Simulation summary

## the reaction CHCCHCHC* → CCHCHC* + CH* on Al-terminated Ni2Al3(10-11)
RPBE//rev-vdW-DF2 results
remark: not checked against measurements
reaction energy with each species adsorbed separately: -0.60 eV

## Ge-Si hydrolysis aided by H2NCH2CH2NH2 (aqueous, SiGe modeled as the cluster GeH$_2$(SiH$_3$)-SiH$_3$), 3 further explicit waters, etchant at 1 mol/L, direct path with no adduct
PBE0-D3(BJ)/SMD//B3LYP-D4 results
remark: this method missed its lab check
ΔG(separated reactants → reactant complex) at 25 °C: 22.8 kJ/mol